{"formula": "YHfTi2N4", "sg": "No. 10", "xc": "DFT-r2SCAN", "electronic density of states near the Fermi level (within about 0.2 eV) [states/eV per atom]": 0.378}
{"formula": "Sr2NdRuO6", "sg": "No. 225", "xc": "SOGGA11", "remark": "doubtful", "electronic density of states near the Fermi level (within about 0.2 eV) [states/eV per atom]": 0.891, "spin polarisation of the electronic states near the Fermi level [%]": 58.00, "largest atomic spin magnetic moment [μB]": 2.151}